Simulation summary

Crystal & Space group & Case & experiment & Theory & Result \\
\hline
AlB$_{5}$As$_{6}$ & P$\bar{6}$m2 & - & - & PBE+D3(BJ) & lowest zone-centre optic mode frequency (negative when imaginary) -325.0 1/cm \\
ZrWSe$_{8}$ & P422 & - & - & PET-OMat-S (machine-learned potential) & lowest zone-centre optic mode frequency (negative when imaginary) 95.33 1/cm \\
SiTiN & Pmn2$_{1}$ & - & - & PET-OMat-S (machine-learned potential) & lowest zone-centre optic mode frequency (negative when imaginary) 119.4 1/cm \\
B$_{6}$P (boron subphosphide) & R$\bar{3}$m & at 6 GPa & - & AM05 & lowest zone-centre optic mode frequency (negative when imaginary) 324.7 1/cm \\
YScN$_{2}$ & P4/mmm & - & - & GGA-PBE & lowest zone-centre optic mode frequency (negative when imaginary) -131.0 1/cm \\
YLuAl2O6 & P-3m1 & - & - & MACE-MPA-0+D3(BJ) (machine-learned potential) & lowest zone-centre optic mode frequency (negative when imaginary) 97.33 1/cm \\
cubic tungsten(VI) oxide & - & uniaxially strained by -3% along [001] & - & SevenNet-l3i5 (machine-learned potential) & lowest zone-centre optic mode frequency (negative when imaginary) -185.2 1/cm \\
rocksalt magnesium sulfide & Fm$\bar{3}$m & ε$_{biax}$ = +3% in the (001) plane & unstrained MgS (B1, Fm-3m): refractive index 2.271 (at 589 nm); unstrained MgS (rock salt, Fm-3m): electronic permittivity 5.1 & GGA-PBE & lowest zone-centre optic mode frequency (negative when imaginary) 153.8 1/cm; average electronic part of the relative permittivity 5.381; directionally averaged long-wavelength refractive index 2.320; birefringence (n$_{e}$ − n$_{o}$) -0.026 \\